Calculated properties

Crystal  Symmetry  Case  Method  Wire-grid polarizer extinction ratio at 248 nm [dB]  TM transmittance of the wire-grid polarizer at 248 nm [%]
Na₃Cu₂FeO₆  No. 12  -  Meep, on r²SCAN+U with the gap of HSE06  7.8  40
PdCr₂O₆  No. 58  -  Meep, on r²SCAN+U with the gap of HSE06  42.0  43
TiO  No. 189  -  Meep, on r²SCAN  6.6  31
Ba₂AgTeO₆  No. 87  -  Meep, on r²SCAN with the gap of HSE06  6.5  73
MnPt  P4/mmm  -  Meep, on r²SCAN  21.9  48
Li₂NiW₂O₈  No. 2  -  Meep, on r²SCAN+U with the gap of HSE06  6.7  77
Li2Sr3Bi3  Cmcm  gap: HSE06, wavelength: 248, period: 100, width: 30, height: 150  Meep, on r²SCAN+rVV10  21.2  45
NiFeO(PO₄)  No. 62  -  Meep, on r²SCAN+U with the gap of HSE06  7.9  71